DFT results

Q: What does ωB97M-V//ωB97X-D3(BJ) give for the gas-phase dissociation Pt(MeCp)Me3⁺ → PtMe3 + MeCp⁺ (remark: not checked against measurements; a ground state's spin is unsure)?
A: The 0 K dissociation energy is 3.72 eV.

Q: What does ωB97M-V//ωB97X-D3(BJ) give for the gas-phase dissociation AlMe2(NSi2H6)⁺ → AlMe2 + NSi2H6⁺ (rearranged) (remark: not checked against measurements)?
A: The 0 K dissociation energy is 1.95 eV.